Calculated properties

r2SCAN+rVV10 run on Si₄₀C₄₄H₆₀ model of a-SiC:H at 42 at% H, one Kr atom, at the bottleneck in one periodic cell, closest contact 2.46 Å between Kr of the gas and H of the glass, opening centred 1.53 Å from the nearest atom of the undisturbed structure (remark: the glass is a bond-switching model) finished: jump length across the barrier = 7.2 Å, Δr_max of the glass atoms (initial to final state of the jump) = 1.8 Å, single-jump Ea from the less stable side (coarser settings) = 1.55 eV, energy barrier for that single jump from its lower-energy side at coarser settings = 1.74 eV